1. aqueous conversion of [Fe(C6H5O7)(H2O)3]⁻ (octahedral, quintet, ligand bound by 1 alcohol OH and 2 carboxyl O, protonated at coordinated alcohol O) to [Fe(C6H5O7)(H2O)4]⁻ (octahedral, quintet, ligand bound by 2 carboxyl O, protonated at alcohol O), balanced by liquid water; ligand, in any protonation state: citrate: LC-ωPBE-D3(BJ)/SMD//B3LYP-D4 with no outer waters (remark: not checked against measurements) standard ΔG at 25 °C 49.5 kJ mol⁻¹